| Formula | Space group | System | Method | Remark | Result |
|---|---|---|---|---|---|
| PbPd5As | P4/mmm | (001) biaxial strain, ε∥ = -2.4%, ε⊥ = 0 | LDA | doubtful | DOS within ~0.2 eV of EF 0.366 states/eV per atom; strain energy per atom 24.31 meV per atom |
| Cr2Ti2C3 | C2/m | - | OFR2 | - | DOS within ~0.2 eV of EF 0.677 states/eV per atom |
| MoVP2 | P63/mmc | - | LDA (VWN) | - | DOS within ~0.2 eV of EF 0.542 states/eV per atom |
| hexagonal zirconium monoxide | - | at 5 GPa | LDA | - | DOS within ~0.2 eV of EF 0.052 states/eV per atom |
| Mo2Ta4C3 | P3m1 | - | HISS+SOC | - | DOS within ~0.2 eV of EF 0.221 states/eV per atom |
| Ir3Sc4 | R-3m | -1% uniaxial deformation along [11-20] | r²SCAN | - | DOS within ~0.2 eV of EF 0.573 states/eV per atom; strain energy per atom 0.732 meV per atom; uniaxial normal stress (compression negative) -1.298 GPa |
| NiPd2Fe | P2/m | at 8 GPa | r²SCAN+SOC | - | DOS within ~0.2 eV of EF 0.727 states/eV per atom; largest on-site spin moment 3.243 Bohr magnetons; magnitude of the largest atomic orbital magnetic moment 0.050 Bohr magnetons |
| Pb2Ba | P6/mmm | - | r²SCAN | - | DOS within ~0.2 eV of EF 0.570 states/eV per atom; average Fermi velocity 6.100 10⁵ m/s |
| Zn3AuSr4 | Pmm2 | - | GGA-PBEsol | - | DOS within ~0.2 eV of EF 0.771 states/eV per atom; G_Hill 12.47 GPa; isotropic Young's modulus in the Voigt–Reuss–Hill (VRH) scheme 32.86 GPa; Poisson's ratio (Voigt–Reuss–Hill average) 0.317; longitudinal wave speed cL in a polycrystal 2.990 km/s; polycrystalline transverse sound velocity 1.546 km/s |
| Rh5Ge | C2/m | ε_biax = +3% in the (001) plane | GGA-PBEsol | - | DOS within ~0.2 eV of EF 1.248 states/eV per atom; strain energy per atom 32.98 meV per atom; mean in-plane normal stress in the tension-positive convention 12.09 GPa |
| IrNi6Au | P4/mmm | on the lattice of IrNi6Cu | GGA-PBEsol | - | DOS within ~0.2 eV of EF 1.606 states/eV per atom; spin polarization P close to the Fermi level -14.54 %; largest on-site spin moment 0.361 Bohr magnetons |
| AlGa3BSb5 | R3m | ε_biax = +3% in the (0001) plane | TASK | - | DOS within ~0.2 eV of EF 0.043 states/eV per atom |
| Cu2Au3 | R-3m | - | LDA | - | DOS within ~0.2 eV of EF 0.306 states/eV per atom |
| Al3Ni2 | P-3m1 | at the lattice parameters of Rh2Al3 | WC | - | DOS within ~0.2 eV of EF 0.285 states/eV per atom |
| TaV2C2 | C2/c | at the lattice parameters of Zr2TaC2 | WC | - | DOS within ~0.2 eV of EF 0.703 states/eV per atom; spin polarization P close to the Fermi level 25.03 %; largest on-site spin moment 1.075 Bohr magnetons |
| Sr4AgCu3 | Pmm2 | -1% uniaxial strain along [100] | r²SCAN | - | DOS within ~0.2 eV of EF 0.543 states/eV per atom; strain energy per atom 0.342 meV per atom; uniaxial normal stress (compression negative) -0.280 GPa |